Computed values

## interstitial H in non-crystalline In-Hf oxide of metal ratio In:Hf = 5:1, sample #4, 155 atoms
HSE06 (relaxed in HSE06) + transition-state theory with r2SCAN prefactors results
remark: a learned potential made the glass; the activation energy is too high, to judge by measurements on In-Ga-Zn oxides
log10 of the defect diffusion coefficient in cm²/s for charge state +1 at 100 °C: -18.6
log10 of the defect diffusion coefficient in cm²/s for charge state +1 at 200 °C: -14.9
log10 of the defect diffusion coefficient in cm²/s for charge state +1 at 300 °C: -12.5
log10 of the defect diffusion coefficient in cm²/s for charge state +1 at 400 °C: -10.8